First-principles data

We ran r2SCAN on Bi<sub>6</sub>O<sub>16</sub>TiV<sub>2</sub> [C2, #5] and found that its rigidity modulus is 31.5 GPa, its E-modulus is 80.3 GPa, its Poisson coefficient is 0.27, its ρ is 7.58 g/cm³, its bulk modulus of elasticity is 56.8 GPa and its A<sub>U</sub> is 1.4.